DFT-HSE06 gives a Si dangling bond (backed by three N) near the interface of SiO2 on Si3N4 (6.8 Å deep in a-Si3N4, measured from interface 1) (remark: one site in one model; the glass itself may hold the carrier; this method missed its lab check) a +1/-1 trap level above the valence band edge of amorphous Si3N4 of 3.46 eV.